With HSE06 on r2SCAN geometries, we obtain for a Zn atom (bonded to 4 O; 1.94 Å from the defect) at an O vacancy (charge +2; the missing O was bonded to 2 In and 2 Zn; nearest metals Zn at 1.9 Å, Zn at 2.3 Å, In at 2.3 Å, In at 3.0 Å and Zn at 3.3 Å) in amorphous InGaZnO4 of low density (4.75 g/cm³) (remark: such values missed their lab check; a learned potential made the glass; the structure isn't a minimum in HSE06; includes a lasting rearrangement of the glass) a zinc-67 quadrupolar coupling C_Q of 23.0 MHz.
With HSE06 on r2SCAN geometries, we obtain for a Zn atom (bonded to 4 O; 3.08 Å from the defect) at an O vacancy holding one H (charge -1; as H on metal; the missing O was bonded to 1 In and 3 Zn; nearest metals Zn at 1.5 Å, Zn at 1.8 Å, In at 2.0 Å, Zn at 2.5 Å and Zn at 3.1 Å) in amorphous In-Zn oxide (In:Zn = 1:3) (remark: such values missed their lab check; a learned potential made the glass; it may ionize in a larger cell; metals trap two of the electrons, and in HSE06 such forms are almost never as stable as charge +1) a zinc-67 quadrupolar coupling C_Q of 15.7 MHz.